{"compound": "Ta8CoTe", "space_group": "Cmcm", "method": "r²SCAN+rVV10", "magnetic moment per atom [μ_B/atom]": 0.00}
{"compound": "K2MgSn", "space_group": "P63/mmc, hexagonal", "method": "r²SCAN+rVV10", "shear modulus of elasticity [GPa]": 13, "Young modulus [GPa]": 31}
{"compound": "potassium fluoroformate", "space_group": "Pna21, orthorhombic", "method": "PBE0", "ΔE_f [eV/atom]": -1.90}
{"compound": "La2TeI2", "space_group": "R-3m, rhombohedral", "method": "r²SCAN+D3", "density ρ [g/cm³]": 5.65, "E_hull (compound itself excluded from the hull) [meV/atom]": -13, "total density of states (TDOS) at E_F [per eV per atom]": 0.50}